DFT results

Mn4ZnGa (space group P3m1, no. 156), (0001) face
functional: r2SCAN
E_surf: 1.58 J/m^2

SrW3 (space group P21/m)
functional: r2SCAN
density: 12.46 g/cm^3
signed distance to the hull of all other phases (positive above): 358 meV atom⁻¹
cohesive energy of the solid: 6.07 eV atom⁻¹
density of states at the Fermi level: 0.60 per eV per atom